Calculated properties

With r²SCAN+rVV10, we obtain for TiBeNaTe3 (P21/m) a net magnetic moment μ of 0.2 μB/atom.

Calculations on Ga4RhFeY2 (Amm2) with DFT (r2SCAN) yield an EFG tensor eigenvalue Vzz for Fe of 3.05 ×10²¹ V/m², an EFG asymmetry (Fe) of 0.71, an EFG tensor eigenvalue Vzz for Rh of 6.02 ×10²¹ V/m² and an EFG asymmetry (Rh) of 0.70.

With DFT (r2SCAN), we obtain for Sn2Au6Ba (P4/mmm) an electron occupation of the 5p subshell per barium atom of 6.0, an EF-referenced center of mass of the occupied Ba 5p partial DOS of -13.88 eV, an electron occupation of the 5d subshell per gold atom of 9.7, an EF-referenced center of mass of the occupied Au 5d partial DOS of -4.44 eV, an electron occupation of the 5s subshell per tin atom of 1.6 and an EF-referenced center of mass of the occupied Sn 5s partial DOS of -7.85 eV.

Calculations on HfLaSe3 (C2/m) with r²SCAN+rVV10 yield an EFG tensor eigenvalue Vzz for La of 4.07 ×10²¹ V/m², an EFG asymmetry (La) of 0.77, an absolute value of the nuclear quadrupole coupling constant of lanthanum of 20.3 MHz, a highest pure quadrupole resonance frequency of lanthanum of 4.07 MHz, an EFG tensor eigenvalue Vzz for Hf of -5.49 ×10²¹ V/m² and an EFG asymmetry (Hf) of 0.42.

Calculations on NiCu3Se4 (P-43m) with DFT (r2SCAN) yield an EFG tensor eigenvalue Vzz for Cu of 0.82 ×10²¹ V/m², an EFG asymmetry (Cu) of 0.00, an absolute value of the nuclear quadrupole coupling constant of copper of 4.36 MHz, a highest pure quadrupole resonance frequency of copper of 2.18 MHz, an EFG tensor eigenvalue Vzz for Se of 3.11 ×10²¹ V/m² and an EFG asymmetry (Se) of 0.39.

With r²SCAN+rVV10, we obtain for SnTl2LiBr6 (P21/c) a Li–Br nearest-neighbor distance of 2.71 Å, a Sn–Br nearest-neighbor distance of 2.77 Å and a Tl–Br nearest-neighbor distance of 3.32 Å.

With r²SCAN+rVV10, we obtain for AcNaK2Br6 (P21/c) an average QTAIM charge of K of 0.86 e, an average QTAIM charge of Na of 0.88 e, an average QTAIM charge of Ac of 2.16 e and an average QTAIM charge of Br of -0.79 e.

With DFT (r2SCAN), we obtain for ZnAgCuMg3Y3 (P-6) a ΔEf of -0.3 eV per atom.

Calculations on Pt12InSb3 (Fmm2) with DFT (r2SCAN) yield a ρλ product along the least favorable axis of 93.1 ×10⁻¹⁶ Ω m².

With DFT (r2SCAN), we obtain for Ba6PdAg (P-31c) a magnetic moment on the silver atom of -0.04 μB.

With r²SCAN+U, we obtain for NbTiFeO6 (P42nm) an electron occupation of the 2p subshell per oxygen atom of 5.0 and an occupied O 2p band centre relative to the VBM of -2.73 eV.

With r²SCAN+U, we obtain for PuMn2O6 (Pnnm) a mean atomic volume of 12 Å³/atom.